{"formula": "CCC* dissociation into C2* and C* on the Al-terminated γ-TiAl(110) surface", "xc": "rev-vdW-DF2", "remark": "this method missed its lab check; the surface itself rearranges; a much lower path may exist", "activation barrier from the adsorbed reactant [eV]": 1.57}
{"formula": "AlH₂I* → AlHI* + H* on the Al-terminated Al₃Ta(110) surface", "xc": "r2SCAN+rVV10//rev-vdW-DF2", "remark": "the same calculation in rev-vdW-DF2 missed its lab check; the top lies below the separated reactants or products", "activation barrier from the adsorbed reactant [eV]": 0.62, "energy of the transition state relative to the gas-phase reactant [eV]": -1.91}
{"formula": "Ta(CH₃O)₂(NH)* dissociation to Ta(CH₃O)₂N* + H* over ε-TaN(10-11) with N termination", "xc": "r2SCAN+rVV10//rev-vdW-DF2", "remark": "the same calculation in rev-vdW-DF2 missed its lab check", "activation barrier from the adsorbed reactant [eV]": 1.02}
{"formula": "surface reaction Al(N(CH₃)₂)Br(ads) → Al(N(CH₃)₂)(ads) + Br(ads) on Al₃Ti(110) with Al termination", "xc": "RPBE//rev-vdW-DF2", "remark": "the top lies below the separated reactants or products", "activation barrier from the adsorbed reactant [eV]": 0.76}
{"formula": "the reaction CH2CHC* → CHCHC* + H* on Ru(10-11)", "xc": "r2SCAN+rVV10//rev-vdW-DF2", "remark": "the same calculation in rev-vdW-DF2 missed its lab check", "activation barrier from the adsorbed reactant [eV]": 0.34}
{"formula": "reaction Ru(chd)* → Ru* + chd* on Ru/Si-terminated CsCl-type RuSi(110)", "case": "chd: 1,3-cyclohexadiene", "xc": "rev-vdW-DF2", "remark": "this method missed its lab check; only an estimate, as no saddle converged", "activation barrier from the adsorbed reactant [eV]": 2.00}
{"formula": "reaction Pt(CH3)3(Cp)* → Pt(CH3)2(Cp)* + CH3* on Si-terminated PtSi(011) (axes b < a < c)", "xc": "rev-vdW-DF2", "remark": "this method missed its lab check", "activation barrier from the adsorbed reactant [eV]": 0.38, "energy of the transition state relative to the gas-phase reactant [eV]": -0.45}
{"formula": "dissociation of adsorbed NH into adsorbed H and N on Ir(211)", "xc": "rev-vdW-DF2", "remark": "this method missed its lab check", "activation barrier from the adsorbed reactant [eV]": 1.17}
{"formula": "reaction Hdmap* → dmap* + H* on Al/Ni-terminated NiAl(110)", "case": "Hdmap: 1-dimethylamino-2-propanol, dmap: 1-dimethylamino-2-propoxide", "xc": "rev-vdW-DF2", "remark": "this method missed its lab check", "activation barrier from the adsorbed reactant [eV]": 0.32, "energy of the transition state relative to the gas-phase reactant [eV]": -0.78}
{"formula": "SiCl₂F* dissociation to SiCl₂* + F* on Si-terminated IrSi(011) (cell axes ordered b < a < c)", "xc": "r2SCAN+rVV10//rev-vdW-DF2", "remark": "the same calculation in rev-vdW-DF2 missed its lab check", "activation barrier from the adsorbed reactant [eV]": 0.33}
{"formula": "reaction MoHCp2* → MoCp2* + H* on Si-terminated tetragonal MoSi2(112)", "xc": "r2SCAN+rVV10//rev-vdW-DF2", "remark": "the same calculation in rev-vdW-DF2 missed its lab check", "activation barrier from the adsorbed reactant [eV]": 0.35}
{"formula": "reaction AlCl* → Al* + Cl* on the Al/Co-terminated CoAl(110) surface", "xc": "optB88-vdW//rev-vdW-DF2", "remark": "the same calculation in rev-vdW-DF2 missed its lab check", "activation barrier from the adsorbed reactant [eV]": 1.00, "energy of the transition state relative to the gas-phase reactant [eV]": -1.92}
{"formula": "cyclo[CH(SiCl₃)CHCHCHCH]* → cyclo[CH(SiCl₂)CHCHCHCH]* + Cl* on the Si-terminated (111) surface of NiSi₂", "xc": "r2SCAN+rVV10//rev-vdW-DF2", "remark": "the same calculation in rev-vdW-DF2 missed its lab check", "activation barrier from the adsorbed reactant [eV]": 1.56, "energy of the transition state relative to the gas-phase reactant [eV]": -0.09}
{"formula": "reaction Ru(cyclo[CCHCHCHCH])(Cp)* → Ru(Cp)* + cyclo[CCHCHCHCH]* on Al-terminated RuAl(100)", "xc": "r2SCAN+rVV10//rev-vdW-DF2", "remark": "the same calculation in rev-vdW-DF2 missed its lab check", "activation barrier from the adsorbed reactant [eV]": 0.73}
{"formula": "the reaction SiCl3N(CH3)2* → N(CH3)2* + SiCl3* on Si-terminated C54-TiSi2(111)", "xc": "rev-vdW-DF2", "remark": "this method missed its lab check; only an estimate, as no saddle converged", "activation barrier from the adsorbed reactant [eV]": 1.24, "energy of the transition state relative to the gas-phase reactant [eV]": 0.58}
{"formula": "the reaction SiCl2* → SiCl* + Cl* on Si-terminated CoSi2(111) precovered with 16.1 Si per nm²", "case": "1.12 nm² cell", "xc": "optB88-vdW//rev-vdW-DF2", "remark": "the same calculation in rev-vdW-DF2 missed its lab check on clean surfaces' barriers", "activation barrier from the adsorbed reactant [eV]": 0.56, "reverse activation barrier from the separately adsorbed products [eV]": 0.74, "energy of the transition state relative to the gas-phase reactant [eV]": -1.13, "energy of the transition state less that on the clean surface, both relative to the gas [eV]": 0.32}
{"formula": "splitting of surface-bound MoO(NH₂) into surface-bound MoO(NH) and one hydrogen adatom on the (001) face of beta-Mo₂N terminated by molybdenum and nitrogen", "xc": "r2SCAN+rVV10//rev-vdW-DF2", "remark": "the same calculation in rev-vdW-DF2 missed its lab check; the program warned about an electronic state", "activation barrier from the adsorbed reactant [eV]": 1.22}
{"formula": "SiH₂Br* → SiHBr* + H* on the Si-terminated Mo₃Si(110) surface", "xc": "RPBE//rev-vdW-DF2", "activation barrier from the adsorbed reactant [eV]": 0.52}
{"formula": "MoF₆* → MoF₅* + F* on Mo(321) precovered with 10.8 H/nm²", "case": "slab cell with a surface area of 1.11 nm²", "xc": "optB88-vdW//rev-vdW-DF2", "remark": "the same calculation in rev-vdW-DF2 missed its lab check on clean surfaces' barriers; an adsorbed state may be short-lived; a ligand has nearly left the adsorbed molecule; further bonds break past the saddle", "activation barrier from the adsorbed reactant [eV]": 0.01}
{"formula": "CH₃NH₂(ads) → CH₃(ads) + NH₂(ads) on Al-terminated theta-CuAl₂(001)", "xc": "r2SCAN+rVV10//rev-vdW-DF2", "remark": "the same calculation in rev-vdW-DF2 missed its lab check", "activation barrier from the adsorbed reactant [eV]": 2.13, "energy of the transition state relative to the gas-phase reactant [eV]": 0.90}
{"formula": "bond scission of adsorbed WO₂F₂ that gives WOF₂* and O* on tungsten (110)", "xc": "rev-vdW-DF2", "remark": "this method missed its lab check", "activation barrier from the adsorbed reactant [eV]": 0.27, "energy of the transition state relative to the gas-phase reactant [eV]": -3.48}
{"formula": "RhH(PF₃)₄* → Rh(PF₃)₄* + H* step on the Si-terminated RhSi(011) slab (MnP prototype, axes b < a < c)", "xc": "RPBE//rev-vdW-DF2", "remark": "the reactant is unbound in this method, so this means little", "activation barrier from the adsorbed reactant [eV]": 0.78}
{"formula": "Hf(HN(CH₃)₂)(NH)* → Hf(NH)* + HN(CH₃)₂* over the Hf/N-terminated HfN (100) surface", "xc": "rev-vdW-DF2", "remark": "this method missed its lab check; the program warned about an electronic state", "activation barrier from the adsorbed reactant [eV]": 0.82}
{"formula": "decomposition of AlH(CH₃)₂* to AlH(CH₃)* + CH₃* on the (111) face of Al₃Sc terminated by both aluminum and scandium and carrying 16.4 Al adatoms per square nanometer", "case": "slab cell with a surface area of 1.16 nm²", "xc": "optB88-vdW//rev-vdW-DF2", "remark": "the same calculation in rev-vdW-DF2 missed its lab check on clean surfaces' barriers; the surface itself rearranges; the layer rearranges into a lower form than its reference; an adsorbed state may be short-lived; counts from the reactant's rearranged layer", "activation barrier from the adsorbed reactant [eV]": 0.56}
{"formula": "reaction RhO(hfac)* → Rh(hfac)* + O* on Rh(111)", "case": "hfac: hexafluoroacetylacetonate", "xc": "RPBE//rev-vdW-DF2", "activation barrier from the adsorbed reactant [eV]": 0.50}
{"formula": "the reaction CH3N* → CH3* + N* on Ni(111)", "xc": "r2SCAN+rVV10//rev-vdW-DF2", "remark": "the same calculation in rev-vdW-DF2 missed its lab check", "activation barrier from the adsorbed reactant [eV]": 1.70}
{"formula": "Pt–O bond scission of PtO* to Pt* + O* over Pt(111)", "xc": "optB88-vdW//rev-vdW-DF2", "remark": "the same calculation in rev-vdW-DF2 missed its lab check; the barrier may be far too high, as the path may not begin at the reactant's lowest pose", "activation barrier from the adsorbed reactant [eV]": 0.84}
{"formula": "splitting of SiH₃OH* into SiH₃* and OH* on the tetragonal WSi₂(112) surface with silicon as the outermost layer", "xc": "rev-vdW-DF2", "remark": "this method missed its lab check", "activation barrier from the adsorbed reactant [eV]": 0.38, "energy of the transition state relative to the gas-phase reactant [eV]": -0.22}
{"formula": "CH₃NH* → CH₃* + NH* on Al/Ir-terminated IrAl(110)", "xc": "r2SCAN+rVV10//rev-vdW-DF2", "remark": "the same calculation in rev-vdW-DF2 missed its lab check; a lower path, on which other bonds change too, may exist", "activation barrier from the adsorbed reactant [eV]": 2.06}
{"formula": "bond-breaking step that turns adsorbed Ti(NH₂)Cl₃ into adsorbed Ti(NH)Cl₃ plus hydrogen adatom on N/Ti-terminated TiN(100)", "xc": "r2SCAN+rVV10//rev-vdW-DF2", "remark": "the same calculation in rev-vdW-DF2 missed its lab check", "activation barrier from the adsorbed reactant [eV]": 1.43}
{"formula": "reaction Zr(CH3NCH2)(N(CH3)2)3* → Zr(N(CH3)2)3* + CH3NCH2* on Si-terminated ZrSi2(021) (axes c < a < b)", "xc": "r2SCAN+rVV10//rev-vdW-DF2", "remark": "the same calculation in rev-vdW-DF2 missed its lab check", "activation barrier from the adsorbed reactant [eV]": 1.44}